Simulation summary

- Au(001) coating on HfO$_2$(111) (baddeleyite structure): r2SCAN+rVV10 (remark: this method failed a lab check: a work of adhesion's change between two substrates) work of separation 0.740 J/m², work of adhesion (at most twice the metal's surface energy) 0.744 J/m², contact angle 118 degrees
- Pm-3m TiRu(110) on F-43m AlP(110): r2SCAN+rVV10 (remark: this method failed a lab check: work of separation) work of separation 2.96 J/m²
- P-4m2 InGaSb2(100) [zincblende (110)] on Fm-3m KI(100): r2SCAN+rVV10 work of separation 0.188 J/m², shortest distance across 3.11 Å, interface dipole 0.722 eV
- tetragonal CuInS$_2$(101) with a face-centered cubic Au(111) overlayer: r2SCAN+rVV10 (remark: this method failed a lab check: work of separation) work of separation 0.981 J/m²